Calculated properties

[DFT (r2SCAN)] BrInO4P2 (space group P4/mmm): ΔE_f = -1.0 eV per atom
[WC] CaP2PdRh (space group I-4m2): ΔE_f = -1.0 eV per atom